Calculated properties

## monoclinic zirconia, F incorporated on the O sublattice paired with Y incorporated on the Zr sublattice, charge -1, spin 1/2, on the O site with 3 Zr at a mean 2.09 Å, about C1 symmetry, nucleus: Y with 6 O at 2.16 to 2.34 Å and 1 F at 2.24 Å, part of the defect, 4.24 Å from the atom with the most spin
r2SCAN on HSE06 geometries results
remark: hardly checked against measurements for such a metal; the isotropic part lacks core polarization
isotropic ⁸⁹Y hyperfine coupling a: 0.08 MHz
axial ⁸⁹Y hyperfine coupling b (A∥ = a + 2b): 0.03 MHz

## cubic yttrium oxide, Ca incorporated on the Y sublattice paired with Hf incorporated on the Y sublattice, charge -1, spin 1/2, on the Y site with 6 O at a mean 2.28 Å and the Y site with 6 O at a mean 2.28 Å, about C1 symmetry, nucleus: Y with 6 O at 2.24 to 2.38 Å, 3.8 Å from the atom with the most spin
DFT-HSE06 results
remark: hardly checked against measurements for such a metal; the orbital term is left out, and may be large; the isotropic part lacks core polarization
isotropic ⁸⁹Y hyperfine coupling a: -29.0 MHz
axial ⁸⁹Y hyperfine coupling b (A∥ = a + 2b): -3.11 MHz